Compound; Symmetry; Theory; net magnetic moment μ [Bohr magnetons per atom]
CsZn2P2; No. 139; DFT-r2SCAN; 0.00
WIrB4; No. 187; DFT-r2SCAN; 0.00
LaMo2Si2C; No. 123; DFT-r2SCAN; 0.00
Zr3C2Cl2; No. 166; DFT-r2SCAN; 0.00
K2CdGeSe4; No. 121; r2SCANh; 0.00
Cs6Cd6Te11; No. 1; r2SCAN+rVV10; 0.00
MgTi2NbN4; Cmmm; DFT-r2SCAN; 0.00
Ba7Zn6Hf4O21; No. 216; DFT-r2SCAN; 0.00